Computed values

Calculations on the complex formed by a vacancy and a vacancy (v_Si–v_Si) in Si (charge +1, spin 1/2, about C2h symmetry, nucleus: Si with 4 Si at 2.35 to 2.37 Å, 5.91 Å from the atom with the most spin, mean of 4 alike) with PBEsol on HSE06 geometries (remark: the ground state is unsure; not the lowest state that a search found; the isotropic part lacks core polarization) yield an isotropic hyperfine interaction with the ²⁹Si nucleus of -6.88 MHz and an axial spin-dipolar term b of the ²⁹Si A-tensor (A∥ = a_iso + 2b) of -1.28 MHz. With PBEsol on HSE06 geometries, we obtain for the complex formed by arsenic substituting for silicon and aluminum substituting for silicon (As_Si–Al_Si) in low quartz (SiO2) (charge +1, spin 1/2, about C1 symmetry, nucleus: Si with 4 O at 1.59 to 1.68 Å, 1.68 Å from the atom with the most spin) (remark: HSE06, which gave the structure, may spread the hole too far; the isotropic part lacks core polarization) an isotropic hyperfine interaction with the ²⁹Si nucleus of 18.5 MHz and an axial spin-dipolar term b of the ²⁹Si A-tensor (A∥ = a_iso + 2b) of -0.45 MHz. Calculations on the complex formed by interstitial oxygen and fluorine substituting for carbon (O_i–F_C) in 4H-SiC (4H polytype, charge 0, spin 1/2, on the quasi-cubic site of C, about Cs symmetry, nucleus: Si with 4 C at 1.88 to 1.92 Å, 2.85 Å from the atom with the most spin, mean of 2 alike) with PBEsol on HSE06 geometries (remark: probably depends on the cell's size; the isotropic part lacks core polarization) yield an isotropic hyperfine interaction with the ²⁹Si nucleus of -27.5 MHz and an axial spin-dipolar term b of the ²⁹Si A-tensor (A∥ = a_iso + 2b) of -2.26 MHz. Calculations on the complex formed by interstitial hydrogen and boron substituting for silicon (H_i–B_Si) in beta-Si3N4 in #176 (charge -1, spin 1/2, about C1 symmetry, nucleus: Si with 4 N at 1.73 to 1.74 Å, 2.79 Å from the atom with the most spin) with r2SCAN on HSE06 geometries (remark: this charge is never the stable one; the isotropic part lacks core polarization) yield an isotropic hyperfine interaction with the ²⁹Si nucleus of -2.51 MHz and an axial spin-dipolar term b of the ²⁹Si A-tensor (A∥ = a_iso + 2b) of -0.49 MHz. Calculations on silicon substituting for zirconium (Si_Zr) in monoclinic ZrO2 in #14 (charge -1, spin 1/2, about C1 symmetry, nucleus: Si with 3 O at 1.66 to 1.69 Å, part of the defect and with the most spin) with PBEsol on HSE06 geometries (remark: the isotropic part lacks core polarization) yield an isotropic hyperfine interaction with the ²⁹Si nucleus of -1504 MHz and an axial spin-dipolar term b of the ²⁹Si A-tensor (A∥ = a_iso + 2b) of -53.3 MHz. Calculations on the complex formed by a missing silicon atom and a missing oxygen atom (v_Si–v_O) in sinoite (Si2N2O) (charge 0, spin 1, about C1 symmetry, nucleus: Si with 1 O at 1.62 Å and 3 N at 1.70 to 1.74 Å, 3.4 Å from the atom with the most spin) with DD-PBE0 on HSE06 geometries (remark: the ground state is unsure; the isotropic part lacks core polarization) yield an isotropic hyperfine interaction with the ²⁹Si nucleus of 17.5 MHz and an axial spin-dipolar term b of the ²⁹Si A-tensor (A∥ = a_iso + 2b) of -0.91 MHz. Calculations on C on Si's site next to a vacancy of Si in zinc-blende SiGe in F-43m (an ordered alloy, charge +1, spin 1/2, about Cs symmetry, nucleus: Si with 4 Ge at 2.40 to 2.41 Å, 6.12 Å from the atom with the most spin, mean of 2 alike) with PBEsol on HSE06 geometries (remark: sensitive to the k-mesh; the isotropic part lacks core polarization) yield an isotropic hyperfine interaction with the ²⁹Si nucleus of -7.40 MHz and an axial spin-dipolar term b of the ²⁹Si A-tensor (A∥ = a_iso + 2b) of -1.25 MHz. Calculations on a missing hafnium atom (v_Hf) in zircon-type HfSiO4 (charge -3, spin 1/2, about Cs symmetry, nucleus: Si with 4 O at 1.58 to 1.66 Å, 3.24 Å from the atom with the most spin) with HSE06 (remark: this charge is never the stable one; the isotropic part lacks core polarization) yield an isotropic hyperfine interaction with the ²⁹Si nucleus of 0.73 MHz and an axial spin-dipolar term b of the ²⁹Si A-tensor (A∥ = a_iso + 2b) of -0.35 MHz.